{"compound": "KCuPuSeS2", "space_group": "P2_1/m, monoclinic", "method": "r2SCAN+rVV10", "net moment [μB/atom]": 0.7}
{"compound": "LaYFe2Ge4", "space_group": "Pm, monoclinic", "method": "DFT (r2SCAN)", "net moment [μB/atom]": 0.0}
{"compound": "ZnCrTiS4", "space_group": "Imma, orthorhombic", "method": "DFT (r2SCAN)", "net moment [μB/atom]": 0.0}
{"compound": "RbCoF4", "space_group": "P-1", "method": "r2SCAN+U", "net moment [μB/atom]": 0.0}
{"compound": "Bi12ZnO20 sillenite", "method": "DFT (r2SCAN)", "net moment [μB/atom]": 0.0}
{"compound": "Y11Si10", "space_group": "I4/mmm, tetragonal", "method": "DFT (r2SCAN)", "net moment [μB/atom]": 0.0}
{"compound": "K3AgPu2S6", "space_group": "C2/m, monoclinic", "method": "r2SCAN+rVV10", "net moment [μB/atom]": 0.7}
{"compound": "YCrAl11", "space_group": "C2/m", "method": "DFT (r2SCAN)", "net moment [μB/atom]": 0.0}
{"compound": "CaBi4Cu3O12", "space_group": "Im-3, cubic", "method": "DFT (r2SCAN)", "net moment [μB/atom]": 0.0}
{"compound": "Fe2(TeO3)3", "space_group": "Pnma", "method": "r2SCAN+U", "net moment [μB/atom]": 0.0}
{"compound": "Fe6CN2", "space_group": "C2/m, monoclinic", "method": "DFT (r2SCAN)", "net moment [μB/atom]": 0.6}
{"compound": "YFeNiSi2", "space_group": "I-4m2, tetragonal", "method": "DFT (r2SCAN)", "net moment [μB/atom]": 0.0}